First-principles data

| formula | symmetry | case | functional | remark | surface energy γ [J/m2] |
|---|---|---|---|---|---|
| MnSbTi(010) | No. 62 | 7.6 Å film | BLYP | doubtful: it includes the strain energy of another functional's geometry | 0.95 |
| Pt5Ti(100) | No. 65 | 9.7 Å film | AM05 | doubtful: it includes the strain energy of another functional's geometry | 2.59 |